Compound, Space group, System, Theory, Remark, Result
Ca3InO, Pm-3m, (100) surface, RPBE, "on the Ca2O side of (100), next to Ca", "activation barrier Ea for dissociating gaseous H2 on the surface, calculated with the RPBE functional 0.545 eV; DFT-RPBE transition state energy for dissociative chemisorption of H2 0.54 eV"
RbNbN2, Pbca, (011) surface, r2SCAN meta-GGA, may be polar, γ_surf 1.35 J/m^2
MnMgSi2O6, C2/c, "neutral V_{O}, O-rich", r²SCAN+U, -, E_form 5.97 eV
cesium copper sulfide (Cs3CuS2), R-3c, -, r2SCAN meta-GGA, -, volume 39.2 Å³ per atom
palladium telluride (Pd2Te3), R-3m, (0001)-oriented surface, r2SCAN meta-GGA, -, γ_surf 0.16 J/m^2
monoclinic NiP2, C2/c, "(100) surface, no spin", r2SCAN meta-GGA, -, electron work function 5.02 eV
Ag2CdSiSeS3, Pmn21, -, r2SCAN meta-GGA, -, volume 23.0 Å³ per atom
SrCu4Si, Cmmm, (110) surface, r2SCAN meta-GGA, -, "Ead (intact NH3, r2SCAN) -0.66 eV"